According to DFT-HSE06, Li14Mn2O9 (P-3) (+2% biaxial strain in the (0001) plane) has a largest spin moment on one atom of 4.087 μB, an energy relative to the unstrained cell of 3.255 meV/atom and a mean in-plane stress, positive in tension of 2.734 GPa.
According to DFT-r2SCAN, VTe (Cmcm) has a largest spin moment on one atom of 2.282 μB.